compound, space group, case, method, remark, result, expt.
GaInPAs, P-4m2, -, r²SCAN+SOC, -, computed minimum direct band gap 0.566 eV, -
TaN, I41md, "+2% biaxial strain in the (001) plane, other dimensions held", rev-vdW-DF2, -, computed minimum direct band gap 0.789 eV, -
Sn2Mn5ScC2, I4/mmm, -, PET-OMat-S (machine-learned potential), -, formation energy -0.11 eV per atom, -
GdLaO2S, P3m1, uniaxially strained by -3% along [11-20], GGA-PBE, -, a-axis length 3.974 Å; lattice constant c 6.874 Å; ρ_calc 6.498 g/cm3; average nearest-neighbor distance 2.455 Å; minimum first-shell coordination distance d_min of La 2.367 Å; maximum first-shell bond length around lanthanum 2.447 Å, -
HfO2 (hafnia), P4_2/nmc, uniaxially strained by +3% along [001], DFT-LDA, -, E_strain 9.551 meV per atom; uniaxial tensile stress (negative in compression) 9.216 GPa, -
BaAl2TiO6, Imm2, on the lattice of BaAl2ZrO6, GGA-PBE, -, computed minimum direct band gap 2.095 eV, -
alpha-LiFeO2-type lithium indium oxide, -, -2.4% (001) biaxial strain, PET-OMat-S (machine-learned potential), -, E_strain 8.121 meV per atom; ⟨σ∥⟩ (tension positive) -4.319 GPa, -
Li2TaNbO6, R3, -4.5% uniaxial strain along [11-20], GGA-PBEsol, -, a-axis length 5.120 Å; lattice constant c 13.96 Å; ρ_calc 6.211 g/cm3; average nearest-neighbor distance 1.907 Å; minimum first-shell coordination distance d_min of O 1.872 Å; maximum first-shell bond length around oxygen 2.275 Å, -
corundum-type Ti2O3, R-3c, -, PW91, doubtful, DOS within ~0.2 eV of EF 0.421 states/eV per atom, -
TiRuNi2Si8, P2/m, at 4 GPa, revTPSS, -, DOS within ~0.4 eV of EF 0.296 states/eV per atom, -
Pb2Zn2SeSTe2, P3m1, -, GGA-PBEsol, -, ρ_calc 5.927 g/cm3; average nearest-neighbor distance 2.570 Å; a-axis length 4.314 Å; lattice constant c 15.85 Å; mean distance between the lead site and the 4 closest atoms 2.951 Å, -
In4CdMgSe8, F-43m, -, r²SCAN, -, V/N 26.4 Å^3/atom, -
BaO (barium oxide), P4/nmm, -, HSE, -, computed bandgap energy 4.86 eV, "BaO (cubic, Fm-3m): band gap = 3.8 eV (300 K)"
In2GeSiO7, Cm, uniaxially strained by +0.75% along [100], SevenNet-l3i5+D3(BJ) (machine-learned potential), -, V/N 12.7 Å^3/atom, -
Ge3Si3N8, Imm2, +3% (001) biaxial strain, DFT-LDA, -, harmonic average of the effective mass of holes over crystal directions 0.731 mₑ; E_strain 23.78 meV per atom; ⟨σ∥⟩ (tension positive) 13.57 GPa, -
Li2SbTaO6, R3, -, GGA-PBE, without LO-TO splitting, highest phonon wavenumber at q = 0 (without LO–TO splitting) 713 cm-1, -
CrTiSr2O6, P4/mmm, -, PET-OMat-S (machine-learned potential), -, bulk modulus B 157 GPa, -
V2WNbS8, P-6m2, "AFM, alternating (0001) planes", PBE+D3(BJ), -, ρ_calc 5.087 g/cm3; average nearest-neighbor distance 2.390 Å, -
YScN2, Fd-3m, -, GGA-PBEsol, -, energy relative to the P4/mmm ordering -35.81 meV per atom, -
WSnO5, Pm, -, PBE0@PBE, -, computed bandgap energy 2.89 eV, -
L10 PtCo, P4/mmm, -, MACE-MPA-0 (machine-learned potential), -, elastic stiffness coefficient c44 136.8 GPa; Poisson's ratio from the Hill-averaged bulk and shear moduli 0.296; polycrystalline longitudinal sound velocity 4.979 km/s; transverse sound velocity vt of the polycrystalline aggregate 2.679 km/s; elastic-constant Debye temperature TD 373.7 K, -
BAlAsBi, P3m1, same cell size and shape as BAlAsSb, DFT-LDA, without LO-TO splitting, highest phonon wavenumber at q = 0 (without LO–TO splitting) 513 cm-1, -
CuNiRu, P3m1, -, SevenNet-0 (machine-learned potential), without LO-TO splitting, highest phonon wavenumber at q = 0 (without LO–TO splitting) 260 cm-1, -
ZnCo3Si5, P3m1, +2.4% (0001) biaxial strain, GGA-PBE, -, ⟨σ∥⟩ (tension positive) 5.202 GPa, -
Al9Ta2Ti, Fmmm, +1.5% (001) biaxial strain, GGA-PBEsol, -, lowest zone-center optical phonon frequency (negative if imaginary) 96.05 cm-1, -
MoAs (molybdenum monoarsenide), P6_3/mmc, -, GGA-PBEsol, -, DOS within ~0.2 eV of EF 0.511 states/eV per atom; avg. Fermi velocity vF 5.244 10⁵ m/s, -
Al2CuCo, P4/mmm, -, PET-OMat-S (machine-learned potential), without LO-TO splitting, highest phonon wavenumber at q = 0 (without LO–TO splitting) 354 cm-1, -
PbCdBr4, -, "sheet, +1% biaxial strain in its plane", WC, -, EA 3.77 eV, -
Cr2OSI2, Pmm2, at a pressure of 2 GPa, r²SCAN, -, highest spin magnetic moment among all atomic sites 3.091 μB, -
InNbO4, Cmmm, +2% biaxial strain in the (001) plane, DFT-LDA, -, computed bandgap energy 1.79 eV, -
LaCo3Si2, P6/mmm, -, GGA-PBE, doubtful, DOS within ~0.2 eV of EF 0.451 states/eV per atom, -
GaBAl2N4, P3m1, -, GGA-PBEsol, -, harmonic average of the effective mass of holes over crystal directions 0.709 mₑ, -